AMSET without the carriers' screening of phonons (r²SCAN's bands fitted to HSE06's, with spin-orbit coupling) predicts that BiAuSe (Pca2_1) has a polar optical phonon (POP) fraction of intrinsic electron scattering at 600 K of 92 %, an n-type power factor anisotropy at 600 K (AMSET, best-axis peak over worst-axis value at the same doping) of 2.1, an n-type PF_max at 600 K (AMSET, best axis) of 46.2 μW/(cm K²), an n-type electrical conductivity from AMSET at a carrier density of 10¹⁹ cm⁻³ and T = 600 K of 294 S/cm and an AMSET-calculated mobility at 600 K for an electron concentration of 10¹⁹ cm⁻³ of 175 cm2/V·s.